Simulation summary

crystal	symmetry	lab value	functional	result
monoclinic ordered LaGe$_{0.5}$Si$_{0.5}$	P2$_{1}$/m	-	r2SCAN	ρ$_{calc}$ 5.94 g/cm³; decomposition energy (negative if stable) 30 meV/atom; E$_{coh}$ per atom 4.96 eV per atom
ordered CsTa₀.₅Nb₀.₅N₂	#82	-	r2SCAN	ρ$_{calc}$ 5.82 g/cm³; decomposition energy (negative if stable) 2 meV/atom; E$_{coh}$ per atom 5.43 eV per atom
La31SnO32Se8S16	Cmm2	-	r2SCAN	ρ$_{calc}$ 5.61 g/cm³; decomposition energy (negative if stable) 20 meV/atom; E$_{coh}$ per atom 6.29 eV per atom
monoclinic Hf$_{23}$Ti$_{8}$MoO$_{64}$	Cm	-	r2SCAN	ρ$_{calc}$ 8.91 g/cm³; decomposition energy (negative if stable) 44 meV/atom; E$_{coh}$ per atom 7.45 eV per atom
orthorhombic Fe$_{2}$AlB$_{2}$	Pbam	-	r2SCAN	ρ$_{calc}$ 5.99 g/cm³; decomposition energy (negative if stable) -62 meV/atom; E$_{coh}$ per atom 5.38 eV per atom; density of states at the Fermi energy 0.11 per eV per atom
monoclinic Ni$_{3}$Cu$_{2}$	C2/m	-	r2SCAN	ρ$_{calc}$ 9.28 g/cm³; decomposition energy (negative if stable) 26 meV/atom; E$_{coh}$ per atom 4.32 eV per atom; density of states at the Fermi energy 0.76 per eV per atom
triclinic AgZn$_{14}$Hf$_{13}$O$_{42}$	P1	-	HSE06	ρ$_{calc}$ 8.24 g/cm³
hexagonal zinc telluride	P6$_{3}$mc	ZnTe (F-43m): cohesive energy = 2.28 eV per atom (printed per chemical bond, four bonds per atom pair); ZnTe (zincblende, F-43m): density = 5.636 g/cm³	r2SCAN	ρ$_{calc}$ 5.60 g/cm³; decomposition energy (negative if stable) 6 meV/atom; E$_{coh}$ per atom 2.43 eV per atom
rhombohedral Ni$_{3}$Pt$_{2}$	R$\bar{3}$m	-	r2SCAN	ρ$_{calc}$ 14.52 g/cm³; decomposition energy (negative if stable) 117 meV/atom; E$_{coh}$ per atom 5.06 eV per atom; density of states at the Fermi energy 0.61 per eV per atom
calcite LuBO3	R-3c	LuBO3 (phase not stated): density = 6.9 g/cm³	r2SCAN	ρ$_{calc}$ 6.89 g/cm³; decomposition energy (negative if stable) 13 meV/atom; E$_{coh}$ per atom 7.13 eV per atom
tetragonal Sc$_{2}$Hf$_{5}$NbN$_{8}$	I4/mmm	-	r2SCAN	ρ$_{calc}$ 10.81 g/cm³; E$_{coh}$ per atom 7.20 eV per atom; density of states at the Fermi energy 0.301 per eV per atom
monoclinic ordered Zr$_{0.5}$Ti$_{0.5}$O$_{2}$	P2/c	Zr0.5Ti0.5O2 (orthorhombic, Pbcn): density = 5.06 g/cm³	r2SCAN	ρ$_{calc}$ 5.30 g/cm³; decomposition energy (negative if stable) 5 meV/atom; E$_{coh}$ per atom 7.15 eV per atom
cubic NaGaO$_{2}$ (sodium metagallate)	Fd$\bar{3}$m	NaGaO2 (β-NaFeO2 type, Pna21): density = 3.91 g/cm³	r2SCAN+rVV10	ρ$_{calc}$ 5.22 g/cm³; E$_{coh}$ per atom 4.53 eV per atom
Ti$_{2}$AlC MAX phase	-	density = 4.1 g/cm³ (211 MAX phase)	r2SCAN	ρ$_{calc}$ 4.04 g/cm³; decomposition energy (negative if stable) -13 meV/atom; E$_{coh}$ per atom 5.94 eV per atom; density of states at the Fermi energy 0.31 per eV per atom
P-phase sodium niobium oxide	-	density = 4.575 g/cm³ (lueshite, X-ray density)	r2SCAN	ρ$_{calc}$ 4.59 g/cm³; decomposition energy (negative if stable) -50 meV/atom; E$_{coh}$ per atom 5.95 eV per atom
trigonal Zr$_{4}$Tl$_{2}$C$_{3}$	P$\bar{3}$m1	-	r2SCAN	ρ$_{calc}$ 8.73 g/cm³; decomposition energy (negative if stable) 71 meV/atom; E$_{coh}$ per atom 6.26 eV per atom; density of states at the Fermi energy 0.52 per eV per atom
Mg4Ti3N4	P-3m1	-	r2SCAN	ρ$_{calc}$ 3.52 g/cm³; decomposition energy (negative if stable) 55 meV/atom; E$_{coh}$ per atom 4.87 eV per atom; density of states at the Fermi energy 0.35 per eV per atom
cubic MgIn$_{2}$Se$_{4}$ (magnesium indium selenide)	Fd$\bar{3}$m	-	r2SCAN+rVV10	ρ$_{calc}$ 5.26 g/cm³; decomposition energy (negative if stable) 10 meV/atom; E$_{coh}$ per atom 3.47 eV per atom
orthorhombic CsRbK$_{2}$HfO$_{4}$	Ima2	-	r2SCAN+rVV10	ρ$_{calc}$ 4.36 g/cm³; decomposition energy (negative if stable) 65 meV/atom; E$_{coh}$ per atom 4.62 eV per atom
Mo2Si2Te7	C2	-	r2SCAN+rVV10	ρ$_{calc}$ 5.69 g/cm³; decomposition energy (negative if stable) 32 meV/atom; E$_{coh}$ per atom 3.75 eV per atom
rhombohedral ScTi$_{2}$VO$_{6}$	R3	-	r2SCAN	ρ$_{calc}$ 4.46 g/cm³; decomposition energy (negative if stable) 25 meV/atom; E$_{coh}$ per atom 6.74 eV per atom
hexagonal Zr$_{10}$Pb$_{3}$B$_{16}$	P$\bar{6}$m2	-	r2SCAN	ρ$_{calc}$ 7.64 g/cm³; decomposition energy (negative if stable) 32 meV/atom; E$_{coh}$ per atom 6.57 eV per atom; density of states at the Fermi energy 0.21 per eV per atom
Bi12AlO20	I23	-	r2SCAN+rVV10	ρ$_{calc}$ 9.40 g/cm³; decomposition energy (negative if stable) 27 meV/atom; E$_{coh}$ per atom 4.23 eV per atom; density of states at the Fermi energy 0.37 per eV per atom
triclinic Sr$_{4}$Ca$_{2}$Pb$_{2}$Mg$_{3}$NiW$_{4}$O$_{24}$	P$\bar{1}$	-	r2SCAN	ρ$_{calc}$ 7.11 g/cm³; E$_{coh}$ per atom 5.85 eV per atom
tetragonal Sc$_{3}$Rh$_{2}$Pt$_{7}$	P4/mmm	-	r2SCAN	ρ$_{calc}$ 15.22 g/cm³; decomposition energy (negative if stable) 9 meV/atom; E$_{coh}$ per atom 6.25 eV per atom; density of states at the Fermi energy 0.74 per eV per atom
LaRu2Ge2	I4/mmm	-	PBEsol	ρ$_{calc}$ 8.81 g/cm³; density of states at the Fermi energy 0.42 per eV per atom
ZrN	P63/mmc	ZrN (Fm-3m): density = 7.32 g/cm³ (theoretical density); ZrN (NaCl type, Fm-3m): cohesive energy = 7.25 eV per atom	r2SCAN	ρ$_{calc}$ 7.23 g/cm³; decomposition energy (negative if stable) -92 meV/atom; E$_{coh}$ per atom 7.18 eV per atom; density of states at the Fermi energy 0.10 per eV per atom
trigonal TlBa$_{6}$TiRu$_{4}$O$_{18}$	P$\bar{3}$m1	-	r2SCAN+rVV10	ρ$_{calc}$ 6.64 g/cm³; decomposition energy (negative if stable) 22 meV/atom; E$_{coh}$ per atom 5.58 eV per atom; density of states at the Fermi energy 0.12 per eV per atom
CrV3MoO12	C2	-	r2SCAN+U	ρ$_{calc}$ 4.09 g/cm³; decomposition energy (negative if stable) 44 meV/atom
Ca4Sb2Se3Cl2	R-3m	-	optB86b-vdW	ρ$_{calc}$ 3.79 g/cm³; decomposition energy (negative if stable) 34 meV/atom
Ba3Ge4	Immm	-	r2SCAN+rVV10	ρ$_{calc}$ 5.53 g/cm³; decomposition energy (negative if stable) 39 meV/atom; E$_{coh}$ per atom 3.94 eV per atom; density of states at the Fermi energy 0.51 per eV per atom
hexagonal RbCdAs	P6$_{3}$/mmc	-	r2SCAN+rVV10	ρ$_{calc}$ 4.80 g/cm³; decomposition energy (negative if stable) 27 meV/atom; E$_{coh}$ per atom 2.25 eV per atom